First-principles data

| Crystal | Case | Method | Remark | C 1s core-electron binding energy (CEBE) from the adsorbate-free substrate's vacuum level on a scale anchored to one measured line [eV] |
|---|---|---|---|---|
| α-cristobalite SiO2(101) with 4.9 single silanols per nm² | C atom (in C6H19N3Sb; bonded to 3 H and N; C-N 1.48 Å; one of 2 alike) of reacted Sb(NMe2)3 (turned into C6H19N3Sb (with H from the slab, on O)), coverage 0.61 per nm² | PBEsol ΔSCF on r2SCAN+rVV10 geometries | its lab check passed, but had no case like this; other products may be lower; less sure, as electrons probably drifted into a level that the hole pulls down | 291.76 |